Calculated properties

compound  symmetry  method  remark  ΔEf [eV/atom]
FeCo3Pd  P21/m  hybrid DFT (HSE06)  doubtful: it includes the strain energy of another functional's geometry  -0.2